First-principles data

formula	space group	case	method	remark	result
C14H13ClHgN4O3	Cc	-	r²SCAN+rVV10	-	field gradient Vzz (Hg) -65.4 ×10²¹ V/m²; field gradient's asymmetry (Hg) 0.27; quadrupole coupling size (Hg) 612 MHz; highest NQR line (Hg) 310 MHz
Ca$_2$BiIrO$_6$	P2$_1$/c	-	r2SCAN	-	field gradient Vzz (Ir) 15.7 ×10²¹ V/m²; field gradient's asymmetry (Ir) 1; quadrupole coupling size (Ir) 310 MHz; highest NQR line (Ir) 179 MHz
Y$_3$Pd$_2$Si$_3$	Cmcm	holes	r²SCAN + spin-orbit coupling	The undoped crystal's own electrons and holes change the coefficient by 10 μV/K or more up to 10²¹ per cm³ at 300 K, up to 10²¹ at 600 K and up to 10²¹ at 900 K, and the second set's often at heavier doping and lower temperature too. Those values hang on the overlap, and on giving electrons and holes the same relaxation time. HSE06 gives these bands no gap	highest power factor over relaxation time (300 K) 0.27 ×10¹⁰ W/(m K² s); highest power factor over relaxation time (900 K) 2.9 ×10¹⁰ W/(m K² s)
Pd$_2$AuSb	P4/mmm	-	r2SCAN	-	field gradient Vzz (Au) 6.15 ×10²¹ V/m²; field gradient's asymmetry (Au) 0.00
La$_3$IrIn$_2$	Cmmm	193Ir Mössbauer spectrum	r2SCAN	-	quadrupole splitting (Ir) 3.67 mm/s; field gradient Vzz (Ir) 22.8 ×10²¹ V/m²; field gradient's asymmetry (Ir) 0.52
MoRhPt	I4mm	-	r2SCAN	-	field gradient Vzz (Mo) -0.39 ×10²¹ V/m²; quadrupole coupling size (Mo) 0.209 MHz; highest NQR line (Mo) 0.063 MHz
Cu$_2$WO$_4$	P$\bar{1}$	Gd$_{Cu}$ center, Wyckoff site 2i, x = 0.22, y = 0.7, z = 0.4	r²SCAN with HSE06 band edges	further charges may be stable; 4f levels left out	transition level above valence band (+2/+1) 1.40 eV; transition level below conduction band (+2/+1) 0.94 eV
SrCoZn	Imma	-	r²SCAN + spin-orbit coupling	-	orbital moments (spins along b, Zn) -0.004 μB; orbital moments (spins along c, Sr) -0.002 μB; orbital moments (spins along c, Co) 0.082 μB; orbital moments (spins along c, Zn) 0.000 μB